{"formula": "amorphous SiO2 with 4.1 OH per nm²", "case": "reaction O-H* + Ti(NMe2)4 → O-Ti(NMe2)3* + HNMe2 (Ti(NMe2)4 = tetrakis(dimethylamido)titanium) at a full inhibitor layer of acetic acid (bound by AcOH + OH* → C2H3O2* + H2O; 3.4 per nm²), 1.45 nm² cell, gas at 10 Pa", "xc": "transition-state theory on optB88-vdW//r2SCAN+rVV10", "remark": "not checked against measurements; from a constrained structure, not a true saddle; one patch of a glass that a learned potential made; the slab has a lower form; with estimated vibrations", "log10 of the site-normalised net rate (s⁻¹) at 150 °C, parallel reactions not considered": -5.9, "log10 of the site-normalised net rate (s⁻¹) at 250 °C, parallel reactions not considered": -5.7, "log10 of the site-normalised net rate (s⁻¹) at 350 °C, parallel reactions not considered": -5.6}
{"formula": "amorphous Si3N4 with 4.3×10¹⁴ cm⁻² NH2 and 4.3×10¹⁴ cm⁻² NH", "case": "reaction [CH3O3S]* + MoCl5 → Cl* + [CH3O3S]MoCl4 at a full inhibitor layer of methanesulfonic acid (bound by MeSO3H + NH2* → CH3SO3* + NH3; 3.4 per nm²), less one molecule per cell,, cell footprint 1.16 nm², gas pressure set to 10 Pa", "xc": "transition-state theory on HSE06-D3(BJ)//r2SCAN+rVV10", "remark": "not checked against measurements; from a constrained structure, not a true saddle; its edge-sharing tetrahedra may be unusually reactive; its electronic state is in doubt; one patch of a glass that a learned potential made; the slab has a lower form; with estimated vibrations", "log10 of the site-normalised net rate (s⁻¹) at 250 °C, parallel reactions not considered": -20.1, "log10 of the site-normalised net rate (s⁻¹) at 400 °C, parallel reactions not considered": -16.1, "log10 of the site-normalised net rate (s⁻¹) at 550 °C, parallel reactions not considered": -13.5}